Simulation summary

[HSE06 with spin–orbit coupling] Sr3ZnSb2O9 in P-3m1, holes in the valence band: thermopower S with 1e+18 carriers/cm³ at 900 K = 851 μV K⁻¹, thermopower S with 1e+19 carriers/cm³ at 900 K = 652 μV K⁻¹, thermopower S with 1e+20 carriers/cm³ at 900 K = 454 μV K⁻¹, thermopower S with 1e+21 carriers/cm³ at 900 K = 257 μV K⁻¹